First-principles data

When Ba2TiPoO6 (space group R-3, #148) is calculated with r²SCANh, the net magnetic moment μ is 0.00 μB/atom. When cubic ScB12 is calculated with PBE, the net magnetic moment μ is 0.00 μB/atom. We ran r²SCAN+D4 on C3H6S4 (space group P1, #1) and found that its net magnetic moment μ is 0.00 μB/atom. When TlFe(SeO4)2 (space group P-3m1, #164) is calculated with r2SCAN, the net magnetic moment μ is 0.00 μB/atom. When Cu2B2SeS3 (space group C2) is calculated with r²SCAN+rVV10, the net magnetic moment μ is 0.00 μB/atom. We ran r²SCAN+U on Cs3NiGeO5 (space group Cm) (remark: the magnetic order is undecided) and found that its net magnetic moment μ is 0.10 μB/atom. When SrGa2Te4 (space group I422) is calculated with r2SCAN, the net magnetic moment μ is 0.00 μB/atom. We ran r2SCAN on K2PbSnTe4 (space group I-42m, #121) and found that its net magnetic moment μ is 0.00 μB/atom.